Simulation summary

| Crystal | Symmetry | Theory | Elastic constant C44 [GPa] |
|---|---|---|---|
| AuCu3As2 | P-4m2 | MACE-MPA-0 (machine-learned potential) | 13.33 |